| Compound | Symmetry | Case | Theory | Specific surface energy [J/m2] |
|---|---|---|---|---|
| tetragonal NaSr₂NdTi₄O₁₂ (110) | P4̄2m | - | r2SCAN+rVV10 | 1.40 |
| OsSbTe | P21/c | (010) surface | r2SCAN+rVV10 | 1.38 |
| cubic ZrFe₄Al (331) | F4̄3m | - | DFT (r2SCAN) | 2.26 |
| monoclinic Rb₃AlO₃ (131̄) | C2/m | - | DFT (r2SCAN) | 0.40 |
| LiBaB3S6 | Cc | (001) surface | r2SCAN+rVV10 | 0.30 |
| tetragonal ruthenium(IV) oxide (101) | I4₁/amd | - | DFT (r2SCAN) | 0.95 |
| Ta2O5 | Pmmn | (100) surface | DFT (r2SCAN) | 0.91 |
| rhombohedral aluminum monosulfide (0001) | R3m | - | r2SCAN+rVV10 | 0.12 |